Simulation summary

Calculations on CsNaSn2Sb2 [R3m] with perturbation theory (r2SCAN) yield a high-frequency dielectric constant used as input to AMSET of 10.7.

Calculations on NaSiB3 [Pnma] (temperature: 300, bands: hse06, carriers: electrons, doping: 19) with perturbation theory (r2SCAN) yield a high-frequency dielectric constant used as input to AMSET of 10.3.

Calculations on Cu3AgSnP10 [R3m] (temperature: 600, bands: hse06, carriers: electrons, doping: 19) with perturbation theory (r2SCAN) yield a high-frequency dielectric constant used as input to AMSET of 13.1.

Calculations on TiO2-II [Pbcn] (temperature: 300, bands: hse06, carriers: holes, doping: 19) with perturbation theory (r2SCAN) yield a high-frequency dielectric constant used as input to AMSET of 6.7.

With perturbation theory (r2SCAN), we obtain for In4Ga3N7 [P3_1] (temperature: 600, bands: hse06, carriers: holes, doping: 19) a high-frequency dielectric constant used as input to AMSET of 7.4.

Calculations on Cu2SiTe3 [Pnnm] (temperature: 900, bands: hse06, carriers: holes, doping: 19) with perturbation theory (r2SCAN) yield a high-frequency dielectric constant used as input to AMSET of 11.8.

Calculations on NaCdSb [Pnma] (temperature: 900, bands: hse06, carriers: holes, doping: 19) with perturbation theory (r2SCAN) yield a high-frequency dielectric constant used as input to AMSET of 14.0.

With perturbation theory (r2SCAN), we obtain for BaGe2P2 [P4_2mc] (temperature: 300, bands: hse06, carriers: holes, doping: 19) a high-frequency dielectric constant used as input to AMSET of 10.9.

With perturbation theory (r2SCAN), we obtain for SiAsTe3 [R-3] (temperature: 600, bands: hse06, carriers: holes, doping: 19) a high-frequency dielectric constant used as input to AMSET of 18.1.

Calculations on rhombohedral Sb2Te3 [R-3m] with perturbation theory (r2SCAN) yield a high-frequency dielectric constant used as input to AMSET of 35.7.

With perturbation theory (r2SCAN), we obtain for PdAu2Si2Se6 [Pbam] (temperature: 900, bands: hse06, carriers: holes, doping: 19) a high-frequency dielectric constant used as input to AMSET of 7.0.

Calculations on PbCu2O2 [C2/c] (temperature: 600, bands: hse06, carriers: holes, doping: 19) with perturbation theory (r2SCAN+U) yield a high-frequency dielectric constant used as input to AMSET of 7.0.